{"compound": "Al4BAs5", "space_group": "R3m", "system": "neutral Al vacancy (site 3 of 4), 40-atom cell, from the pure elements", "method": "MACE-MPA-0+D3(BJ) (machine-learned potential)", "defect formation energy [eV]": 3.36}
{"compound": "InGa7Se7S", "space_group": "P3m1, #156", "system": "neutral missing selenium atom (VSe) (site 4 of 7), supercell size: 48 atoms, reference: pure elements", "method": "PET-MAD-S 1.6+D3(BJ) (machine-learned potential)", "defect formation energy [eV]": 3.40}
{"compound": "B2 IrAl", "system": "neutral interstitial nitrogen (N_i), supercell of 32 atoms, under iridium-rich conditions", "method": "LDA", "defect formation energy [eV]": 2.85}
{"compound": "Mg6ZnO7", "space_group": "C2/m, #12", "system": "neutral missing magnesium atom (VMg) (site 3 of 3), supercell size: 42 atoms, reference: pure elements", "method": "r2SCAN", "remark": "doubtful: it includes the strain energy of another functional's geometry", "defect formation energy [eV]": 8.37}
{"compound": "Pt3S2Se4", "space_group": "P3m1, #156", "system": "neutral missing platinum atom (VPt) (site 2 of 3), supercell size: 36 atoms, reference: pure elements", "method": "optB88-vdW", "remark": "doubtful: it includes the strain energy of another functional's geometry", "defect formation energy [eV]": 2.32}
{"compound": "Ga3AlAs4", "space_group": "I222, #23", "system": "neutral missing aluminum atom (VAl), (100) biaxial strain ε = +0.5%, 32-atom cell, relative to the pure elements", "method": "r2SCAN", "remark": "doubtful: it includes the strain energy of another functional's geometry", "defect formation energy [eV]": 4.20}
{"compound": "Pd5TlAs", "space_group": "P4/mmm, #123", "system": "neutral missing thallium atom (VTl), supercell size: 28 atoms, reference: pure elements", "method": "PBE", "remark": "doubtful: it includes the strain energy of another functional's geometry", "defect formation energy [eV]": 2.03}
{"compound": "Nb5C2N3", "space_group": "Cm, #8", "system": "neutral carbon interstitial (C_i), supercell size: 30 atoms, reference: pure elements", "method": "r2SCAN", "defect formation energy [eV]": 1.90}
{"compound": "CeCo2Si2", "space_group": "I4/mmm, #139", "system": "neutral missing cerium atom (VCe), supercell size: 25 atoms, reference: pure elements", "method": "MACE-MPA-0 (machine-learned potential)", "defect formation energy [eV]": 4.27}
{"compound": "SnGeO4", "space_group": "Cmmm", "system": "neutral F interstitial, 24-atom cell, from the pure elements", "method": "r2SCAN", "remark": "doubtful: it includes the strain energy of another functional's geometry", "defect formation energy [eV]": 1.28}
{"compound": "sphalerite ZnSe", "system": "neutral interstitial hydrogen (H_i), supercell of 32 atoms, under zinc-rich conditions", "method": "PBE+D3", "remark": "doubtful: it includes the strain energy of another functional's geometry", "defect formation energy [eV]": 2.34}
{"compound": "WRuN2", "space_group": "P3m1, #156", "system": "neutral missing tungsten atom (VW) (site 1 of 2), supercell size: 32 atoms, reference: pure elements", "method": "PET-OMAD-S (machine-learned potential)", "defect formation energy [eV]": -0.34}
{"compound": "Fe2ZnHgSb4", "space_group": "P-3m1", "system": "neutral Zn-on-Hg antisite, 48-atom cell, from the pure elements", "method": "MACE-MPA-0 (machine-learned potential)", "defect formation energy [eV]": -0.25}
{"compound": "NaFeAs", "space_group": "P4/nmm", "system": "neutral Na vacancy, 24-atom cell, from the pure elements", "method": "r2SCAN+rVV10", "defect formation energy [eV]": 1.05}
{"compound": "Sr3Mg3N4", "space_group": "P2/m, #10", "system": "neutral interstitial hydrogen (H_i), supercell size: 30 atoms, reference: pure elements", "method": "r2SCAN", "remark": "doubtful: it includes the strain energy of another functional's geometry", "defect formation energy [eV]": -0.51}
{"compound": "SnZnSe2", "space_group": "R3m, #160", "system": "neutral tin antisite on the selenium site (SnSe) (next to 3 Sn), supercell size: 28 atoms, reference: pure elements", "method": "PBE+D3", "remark": "doubtful: it includes the strain energy of another functional's geometry", "defect formation energy [eV]": 1.35}